Calculated properties

## LiSnF<sub>3</sub> (lithium tin fluoride) [P6<sub>3</sub>mc]
rev-vdW-DF2 results
ΔE<sub>f</sub>: -2.63 eV/atom

## BeCN<sub>2</sub> [Pna2<sub>1</sub>]
r2SCAN results
calculated E<sub>g</sub>: 6.02 eV

## hexagonal CsNiF3 [P63/mmc]
spin-polarised G₀W₀@HSE06 results
E(lowest unoccupied d) − E<sub>CBM</sub> (G₀W₀/HSE06): 0.66 eV

## intermetallic Ca<sub>2</sub>PtAu [Fm-3m]
r2SCAN results
theoretical density: 8.86 g/cc
ΔE vs. competing phases: 45 meV per atom
cohesion energy: 4.21 eV/atom
electronic DOS g(E<sub>F</sub>): 0.51 per eV per atom

## Y<sub>2</sub>SbS<sub>3</sub>I<sub>3</sub> [P2<sub>1</sub>/m]
HSE06 results
calculated smallest direct gap: 2.41 eV

## Mg<sub>3</sub>ZnO<sub>4</sub> (magnesium zinc oxide) [P2/c]
r2SCAN results
net magnetization: 0.00 μ_B/atom

## CsAsF<sub>4</sub> [P2<sub>1</sub>]
PBE results
theoretical density: 3.44 g/cc
ΔE vs. competing phases: -55 meV per atom
cohesion energy: 3.82 eV/atom

## KLuTa<sub>2</sub>O<sub>7</sub> (potassium lutetium tantalum oxide) [I-4m2]
HSE06 results
calculated E<sub>g</sub>: 3.76 eV